Ag2CdSiS3Te (Cm, no. 8) | r2SCAN meta-GGA | volume: 24 Å3/atom
VCu2Ge (I4/mmm) | r2SCAN meta-GGA (remark: doubtful: it includes the strain energy of another functional's geometry) | E_f: 0.1 eV/atom